Simulation summary

| formula | case | theory | remark | result |
|---|---|---|---|---|
| OH-terminated α-cristobalite SiO2(101) with 4.9 single Si-OH groups per nm² | band of the bend of OH bonded to Zr (mixed with the torsion of OH bonded to Si; one mode per cell) at the reacting site after the step Zr-O-H* + HfCl4 → Zr-O-HfCl3* + HCl (earlier: ZrCl4 binds at O-H and loses Cl as HCl, then H2O replaces the grafted group's Cl with OH, releasing HCl (three times)), 1.6 nm² surface cell | GGA-PBEsol | not checked against measurements; the product may have lower forms; rough, from few k-points | IR intensity per cell summed over both in-plane directions 75 km/mol |
| hydroxylated monoclinic HfO2(-111) with terminal and bridging OH densities of 2.3 and 2.3 nm⁻² respectively | band of the C-H stretch of CH2 bonded to Al and C (the lower in wavenumber of 2 such; one mode per cell) at the reacting site after the step O-H* + AlEt3 → O-AlEt2* + C2H6, 1.3 nm² surface cell | rev-vdW-DF2 | not checked against measurements; the product may have lower forms | IR band intensity per simulation cell (electric field along the surface normal) 17 km/mol |
| (0001) surface of β-Si3N4 bearing 6.0 NH2 and 6.0 NH per square nanometer | band of the scissor of NH2 bonded to Hf and Si (mixed with the scissor of NH2 bonded to Hf; 3 modes per cell) at the reacting site before the step N-HfCl(NH2)2* + NH3 → N-Hf(NH2)3* + HCl (earlier: HfCl4 binds at N-H and loses Cl as HCl, then NH3 replaces the grafted group's Cl with NH2, releasing HCl (twice)), 1.5 nm² surface cell | rev-vdW-DF2 | not checked against measurements | IR band intensity per simulation cell (electric field along the surface normal) 20 km/mol |
| bare Ru(0001) | band of the Ru-O stretch of O bonded to Mo and Ru (mixed with the Mo-Cl stretch of Cl bonded to Mo; the higher in wavenumber of 2 such; one mode per cell) at the reacting site before the step MoO2Cl* → MoO2* + Cl* (earlier: MoO2Cl2 dissociates at its bond to Cl), 1.0 nm² cell | r2SCAN+rVV10 | not checked against measurements | IR band intensity per simulation cell (electric field along the surface normal) 23 km/mol |
| AlN(0001), with NH2 on three in four of the top Al atoms and NH3 on the rest | band of the Al-N stretch of NH3 bonded to Al (mixed with the motion of the slab's own bonds; wag of NH2 bonded to Al; 5 modes per cell), 1.0 nm² cell | r2SCAN+rVV10 | not checked against measurements; the slab has an unscreened polarization field | IR band intensity per simulation cell (electric field along the surface normal) 4.3 km/mol |
| clean Mo(110) | band of the C-H stretch of CH3 bonded to Al and Mo (the higher in wavenumber of 2 such; one mode per cell) at the reacting site after the step AlHMe2 → AlMe2* + H*, 1.1 nm² surface cell | GGA-PBEsol | not checked against measurements; the product may have lower forms | IR band intensity per simulation cell (electric field along the surface normal) 0.7 km/mol |
| hydroxylated α-Al2O3(0001) with a bridging OH density of 15.3 nm⁻² | band of the Al-O stretch of O bonded to two Al and Ru (mixed with the bend of CH bonded to two C and Ru; one mode per cell) at the reacting site after the step O-H* + Ru(EtCp)2 → O-Ru(EtCp)* + EtCpH, 1.4 nm² surface cell | GGA-PBEsol | not checked against measurements; the product may have lower forms; rough, from few k-points | IR intensity per cell summed over both in-plane directions 200 km/mol |
| otherwise H-covered Si(111) | band of the rock of SiH2 bonded to Cl and Si (mixed with the motion of the slab's own bonds; one mode per cell) at the reacting site after the step SiH2Cl2(g) → SiH2Cl* + Cl* (at two neighbouring top atoms (bare Si and bare Si)), 1.2 nm² cell | r2SCAN+rVV10 | not checked against measurements; the product may have lower forms | IR band intensity per simulation cell (electric field along the surface normal) 0.3 km/mol |